LDA run on rutile-phase TiO2 with 1 substitutional Hf on the Ti sublattice per 8-formula-unit supercell, epitaxial (001) film, 0% in-plane biaxial strain, C2/m symmetry (remark: not checked against measurements) finished: strain energy relative to the stress-free cell = 0.0 meV per formula unit, mean in-plane stress (positive if tensile) = 0.0 GPa
RPBE//rev-vdW-DF2 run on CH2C adsorbed on Al/Rh-terminated RhAl(110) (remark: the same calculation in rev-vdW-DF2 missed its lab check) finished: formation energy (against CH4(g) and H2(g)) = 3.36 eV
HSE06-D3(BJ)//r2SCAN+rVV10 run on AlF3 (amorphous), reaction Al* + 3 F* + 2 Hhfac(g) → Al vacancy + AlF(hfac)2(g) + 2 HF(g) at a top Al atom (originally bonded to 5 F), A = 1.39 nm² per surface cell (remark: r2SCAN+rVV10 missed its lab check on which materials etch; one site of one small amorphous model) finished: overall reaction energy per atom removed = 2.89 eV
ωB97X-D3(BJ) run on transition state of the gas-phase silylation MoO2(acac)2 + Si2H6 → MoO2(SiH3)(acac) + SiH3OC(CH3)(CHC(CH3)(O)), singlet path; acac: acetylacetonate finished: Si-O distance (forming bond) = 2.20 Å, Si-O Mayer bond order (forming bond) = 0.39
PBEsol run on tetragonal (P42/nmc) Hf0.5Zr0.5O2 with Y on 9.38% of the cation sites and P on 9.38% of the cation sites, stress-free, one quasi-random Hf13Zr13Y3P3O64 cell (remark: the same calculation in r2SCAN+rVV10 missed its lab check; the tetragonal cell is distorted, and is tetragonal only on average) finished: mean static permittivity (at fixed strain) = 34.9, lowest principal static permittivity (at fixed strain) = 24.9, middle principal static permittivity (at fixed strain) = 32.1, highest principal static permittivity (at fixed strain) = 47.6
r2SCAN on r2SCAN+rVV10 geometries run on Si0.5Ge0.5(100)-(2×1), with one H on each dimer atom, C atom (bonded to 3 H and N; one of 2 alike) of intact adsorbed 1,3-dimethylimidazol-2-ylidene, coverage 0.82 per nm² (remark: one random arrangement of the alloy; at best metastable, as a reacted form is lower; a bond of the surface opens) finished: Bader charge of C (ground state) = 0.34 e, Bader charge of C (with the core hole, counting its charge) = -0.76 e, adsorbate's gain of Bader electrons with the core hole (which overstates the charge transfer) = 0.18
r2SCAN run on GaN (P63mc) at a doping level of 1.2×10²¹ cm⁻³ (2.78% substitution of N by Ge), regularly spaced neutral dopants, constrained to the pristine r2SCAN cell, no SO coupling (remark: not checked against measurements; one dopant per cell can't show mixed charge states) finished: number of free carriers per dopant in the host's bands = 0.00
rev-vdW-DF2//r2SCAN+rVV10 run on amorphous Si3N4 surface with 4.3 NH2 nm⁻² and 4.3 NH nm⁻², reaction N-H* + Si(nPr)(OMe)3 → N-Si(nPr)(OMe)2* + MeOH (Si(nPr)(OMe)3 = trimethoxy(propyl)silane), slab cell with a surface area of 1.16 nm² (remark: not checked against measurements; its edge-sharing tetrahedra may be unusually reactive; one patch of a glass that a learned potential made; the slab has a lower form) finished: reaction energy (from the separated reactants to the adsorbed products) = -0.56 eV, reaction energy (from the separated reactants to the separated products) = -0.08 eV, desorption energy of the gaseous product = 0.48 eV
r2SCAN+rVV10 run on OH-terminated amorphous SiO2 (4.1 OH nm⁻²), N atom (in C2H7NSi; bonded to 2 C and Si) of the adsorbed product of the step O-H* + O-SiH(NMe2)2* → (O)2SiH(NMe2)* + HNMe2 (earlier: SiH(NMe2)3 binds at O-H and loses NMe2 as HNMe2), areal coverage of 0.69 per square nanometer (remark: one small patch, and a learned potential made the glass; the surface is metastable, as it has a lower form; the product may have lower forms) finished: bond length N-C = 1.45 Å, bond length N-Si = 1.68 Å, height above the adsorbate-free surface's top heavy atom = 1.9 Å
r2SCAN-D4/SMD//B3LYP-D4 with no outer waters and a literature proton hydration energy run on solution-phase equilibrium [WO2(HPO4)(OH)(H2O)2]⁻ ⇄ [WO2(HPO4)(OH)2(H2O)]²⁻ + H⁺ (solvent: water), ligand, in any protonation state: phosphate (remark: the same calculation in ωB97M-V/SMD missed its lab check; the method's mean absolute error on like measurements is 4.0 log units) finished: pKa at 25 °C = 4.8
HSE06 on r2SCAN geometries run on a-InGaZnO4 (cooling rate 270 K/ps), O atom (bonded to 2 In and 2 Zn; to 1 In, 1 Ga and 1 Zn without the defect; 3.52 Å from the defect) at interstitial H (charge -1; as a hydroxyl; nearest metals In at 2.5 Å, In at 2.5 Å, In at 2.8 Å, Zn at 2.8 Å and In at 3.0 Å) (remark: such values missed their lab check; a learned potential made the glass; metals trap two of the electrons, and in HSE06 such forms are almost never as stable as charge +1; the sign means little, as η is near 1) finished: quadrupole coupling C_Q of ¹⁷O = -1.73 MHz
B2GP-PLYP-D3(BJ)//ωB97X-D3(BJ) run on gas-phase dissociative ionization e⁻ + GaMe2(CH2SiMe3) → GaMe2 + CH2SiMe3⁺ (rearranged) + 2 e⁻ (remark: not checked against measurements) finished: thermochemical threshold energy at 0 K = 9.77 eV
HSE06 ΔSCF run on amorphous Al2O3/amorphous InGa3Zn2O8 heterostructure, O atom (bonded to 1 H at 0.97 Å, 1 Ga at 1.86 Å and 1 In at 2.31 Å; bonded to the added H; 3.8 Å into the amorphous InGa3Zn2O8 from the interface) at a Ga vacancy with added 2 H (charge -1; 2.4 Å into the amorphous InGa3Zn2O8 from the interface) in a stack (remark: atoms' shifts narrowly missed their lab check; one small model of the interface; includes a wider rearrangement of the stack) finished: core-level O 1s binding-energy shift (relative to the mean line inside the amorphous InGa3Zn2O8 without the defect) = 0.85 eV
HSEsol run on hexagonal La2O3, Y substituting for La, lowest-energy configuration for each charge state (remark: not checked against measurements) finished: relaxation volume (charge +1, Fermi level at the valence band top) = -3.4 Å³, relaxation volume (charge +1, Fermi level at the conduction band bottom) = -3.2 Å³
RPBE//rev-vdW-DF2 run on reaction AlH(MeCp)* → AlH* + (MeCp)* on Al/Sc-terminated Al3Sc(111) (remark: this method puts whole depositions too far uphill) finished: reaction energy (each species adsorbed separately) = 0.00 eV
r2SCAN+rVV10 run on amorphous Al2O3, one H2O molecule, at one cell's lowest site, centred 2 Å from the nearest atom of the undisturbed glass, closest contact H to O 1.42 Å, at rest (remark: a learned potential made the glass; for the intact gas, which may also react with the glass) finished: harmonic wavenumber of the guest with the glass held still (highest mode) = 2870 cm-1, harmonic wavenumber of the guest with the glass held still (2nd highest mode) = 2740 cm-1, harmonic wavenumber of the guest with the glass held still (3rd highest mode) = 1630 cm-1, harmonic wavenumber of the guest with the glass held still (4th highest mode) = 1090 cm-1, harmonic wavenumber of the guest with the glass held still (5th highest mode) = 880 cm-1, harmonic wavenumber of the guest with the glass held still (6th highest mode) = 840 cm-1
RPBE//r2SCAN+rVV10 run on restructured clean m-HfO2(001) after substituting 2 F for each of 11.4 O atoms per nm², reaction O(surface) + F2(g) → 2 F(surface) + 1/2 O2(g), A = 1.05 nm² per surface cell (remark: not checked against measurements; a rebuilt layer, which a real surface needn't reach) finished: mean reaction energy (from zero up to this coverage) = -4.31 eV
PBEsol on rescaled r2SCAN geometries run on Rh (Fm-3m), O at an interstitial site, p(O2) = 1 bar, compound formation neglected (remark: the same calculation in r2SCAN missed its lab check on heats of solution) finished: log10 of the solubility in O atoms per host atom (100 °C) = -22.9, log10 of the solubility in O atoms per host atom (400 °C) = -14.8, log10 of the solubility in O atoms per host atom (800 °C) = -11.0
r2SCAN with semicore states run on amorphous In-Ga-Zn oxide (In:Ga:Zn = 1:3:6), Zn atom (bonded to 4 O at 1.91 to 2.03 Å), defect-free, quenched sample 4 (remark: such values missed their lab check; a learned potential made the glass) finished: quadrupole coupling C_Q of ⁶⁷Zn = 24.7 MHz
ωB97M-V//ωB97X-D3(BJ) run on gas-phase dissociation AlH2(NMe3) → AlH2 + NMe3 (remark: not checked against measurements) finished: bond dissociation energy at 0 K = 1.14 eV
r2SCAN-D4//ωB97X-D3(BJ) run on gaseous PtMe2(cod), name: (1,5-cyclooctadiene)dimethylplatinum (remark: not checked against measurements) finished: vertical ionization energy = 7.63 eV, adiabatic ionization energy = 7.43 eV
HSE06 on r2SCAN geometries run on amorphous ternary oxide containing gallium and zinc in a mole ratio of 1 to 5, O atom (neighbours Ga at 1.82 Å (which has 3 O), Zn at 1.94 Å (4 O), Zn at 2.02 Å (4 O); 5.92 Å from the defect) at an O vacancy holding one H (charge 0; as H on metal; the missing O was bonded to 1 Ga and 3 Zn; nearest metals Ga at 1.7 Å, Zn at 2.2 Å, Zn at 2.3 Å, Zn at 2.7 Å and Zn at 3.3 Å) (remark: a learned potential made the glass; it may ionize in a larger cell; this form is never the stable one in HSE06) finished: net s spin on the atom (in its PAW sphere) = 0.006 electrons, net p spin on the atom (in its PAW sphere) = 0.084 electrons
ωB97X-D3(BJ) run on gaseous ZnCl(iPr-amd)⁺, doublet, cation of: chloro(N,N'-diisopropylacetamidinato)zinc finished: Zn-Cl distance = 2.080 Å, Zn-N distance (center to ligand) = 2.068 Å, smallest Cl-Zn-N angle = 148 degrees, largest Cl-Zn-N angle = 149 degrees, N-Zn-N angle = 63 degrees
LAK on r2SCAN geometries run on amorphous phase of In-Ga-Zn-O with 10:1:1 cation stoichiometry, O atom (bonded to 4 In; 3.33 Å from the defect) at an O vacancy (charge +2; the missing O was bonded to 2 In, 1 Ga and 1 Zn; nearest metals Zn at 1.9 Å, In at 2.3 Å, In at 2.5 Å, Ga at 2.5 Å and Ga at 3.6 Å) (remark: such values missed their lab check; a learned potential made the glass) finished: quadrupole coupling C_Q of ¹⁷O = 2.30 MHz